DFT results

At the sX-LDA level, the (11-20) surface plane of At1 Ba1 Bi1 Sr1 (R3m) (10.0 Å thick) shows an electron affinity of 2.94 eV.
At the PBEsol level, the (100) surface plane of Cd3 S2 Te1 (Imm2) (4.3 Å thick) shows an electron affinity of 3.65 eV.
According to LDA, a two-dimensional (2D) nanosheet of S4 Se2 Sn1 W2 (remark: doubtful) has an electron affinity of 5.35 eV.
At the PBEsol level, the (11-20) surface plane of Ir1 Rb1 Te2 (R-3m) (8.2 Å thick) shows an electron affinity of 3.13 eV.
According to HSE06, Ga incorporated on the In sublattice (GaIn) in a sheet of In1 Si1 Te3 (1 in every 6 substituted) has an electron affinity of 4.36 eV.
At the r2SCAN level, the (100) surface of Na2BaSiSe4 (I-42m) (3.7 Å film) shows an electron affinity of 3.41 eV.
According to HSEsol, the (100) surface plane of Cu1 In1 Mg2 S4 (I-42m) (8.4 Å thick) has an electron affinity of 3.54 eV.
At the HSE06 level, the (100) surface plane of As1 Sb1 Sr3 (Pmmn) (4.7 Å thick) shows an electron affinity of 2.45 eV.
According to HSE06, the (010) surface plane of Pd1 Sr1 Te3 Zr1 (P2$_{1}$/m) (4.1 Å thick) has an electron affinity of 3.76 eV.
At the MVS level, the (110) surface of Pb3Sn2Se2Te3 (C2/m) (8.3 Å film) shows an electron affinity of 3.65 eV.
At the vdW-DF2 level, a two-dimensional (2D) nanosheet of In2 Se1 Te1 (P6$_{3}$mc) (1-layer) (remark: doubtful) shows an electron affinity of 5.44 eV.
At the r2SCAN level, the (100) surface of Bi3SbS6 (Cmc21) (10.9 Å film) (remark: doubtful: the cells may differ in a second way, such as a distortion that only some of them made, so their differences needn't come from the stated change) shows an electron affinity of 3.44 eV.
According to optB88-vdW, the (11-20) surface plane of LiInSe$_{2}$ (lithium indium diselenide) (R-3m) (11.7 Å thick) has an electron affinity of 4.42 eV.
At the PBEsol level, the (110) surface of YTaN2O (Pmc21) (9.4 Å film) shows an electron affinity of 3.48 eV.
According to rVV10, a sheet of UO2F2 (R-3m) (2 layers) has an electron affinity of 6.78 eV.
At the HSE06 level, the (110) surface of MgO2 (Pa-3) (6.8 Å film) shows an electron affinity of 1.96 eV.
According to PBEsol, the (11-20) surface plane of Be1 S5 Zn4 (R3m) (7.4 Å thick) has an electron affinity of 3.40 eV.
At the r2SCAN level, the (100) surface of Ag2GeS3 (Imm2) (3.8 Å film) shows an electron affinity of 3.60 eV.
According to PBEsol, the (010) surface of Ag2CdSiS3Te (Cm) (15.7 Å film) has an electron affinity of 4.42 eV.
According to r2SCAN, the (100) surface plane of Br5 Sb1 Sr4 (C2/m) (9.2 Å thick) has an electron affinity of 1.79 eV.
According to r²SCAN+rVV10, the (110) surface of KSrBr3 (Cmcm) (12.6 Å film) has an electron affinity of 2.16 eV.
At the HSE06 level, the (001) surface plane of InP (indium phosphide) (P4$_{2}$/mnm) (6.2 Å thick) shows an electron affinity of 4.34 eV. In the lab, InP (F-43m) shows an electron affinity of 4.4 eV (300 K).
At the vdW-DF2 level, the (010) surface plane of Pb5 S1 Se2 Te2 (Immm) (9.3 Å thick) shows an electron affinity of 4.18 eV.
According to r2SCAN, the (101) surface of BaPbCl4 (P4/mmm) (12.2 Å film) has an electron affinity of 3.53 eV.
At the LDA level, the (100) surface plane of Cs1 Cu1 Se1 (Cmcm) (8.2 Å thick) shows an electron affinity of 2.89 eV.
At the r2SCAN level, the (010) surface plane of Tl$_{2}$Te$_{3}$ (dithallium tritelluride) (C2/c) (6.5 Å thick) shows an electron affinity of 3.76 eV.
According to PBEsol, a two-dimensional (2D) nanosheet of Pt3 S8 Sn1 has an electron affinity of 4.71 eV.
According to r²SCAN+D3(BJ), the (001) surface plane of MgTiO$_{3}$ (magnesium titanate) (P-1) (10.1 Å thick) has an electron affinity of 3.38 eV.
At the LDA level, the (11-20) surface plane of Al4 As1 N2 P1 (P3m1) (8.8 Å thick) shows an electron affinity of 3.92 eV.
According to r2SCAN, the (11-20) surface plane of Hf1 N2 Zn1 (P3m1) (8.1 Å thick) has an electron affinity of 2.09 eV.
According to PBEsol, the (001) surface plane of scheelite lutetium niobate (I4$_{1}$/a) (10.7 Å thick) has an electron affinity of 3.77 eV.
At the r²SCAN+D3(BJ)+SOC level, a two-dimensional (2D) nanosheet of Mo1 S1 Se1 (R3m) (2-layer) (remark: doubtful) shows an electron affinity of 3.82 eV.